Calculated properties

* MnCo2Pt8 in C2/m: r²SCAN elastic constant (C11) 330 GPa, elastic constant (C12) 194 GPa, elastic constant (C13) 149 GPa, elastic constant (C22) 288 GPa, elastic constant (C23) 192 GPa, elastic constant (C33) 343 GPa
* Ti8Pd3Ag in P4/mmm: r²SCAN elastic constant (C11) 226 GPa, elastic constant (C12) 86.7 GPa, elastic constant (C13) 126 GPa, elastic constant (C33) 157 GPa, elastic constant (C44) 86.6 GPa, elastic constant (C66) 61.3 GPa
* Sm3OsO7 in Cmcm: r2SCAN shifted to the HSE06 gap refractive index at 589 nm (along a) 2.26, refractive index at 589 nm (along b) 2.29, refractive index at 589 nm (along c) 2.48
* Sc2PtAu in Fm-3m: r²SCAN mean Bader basin volume (Sc) 10.5 Å³, mean Bader basin volume (Pt) 27.3 Å³, mean Bader basin volume (Au) 25.8 Å³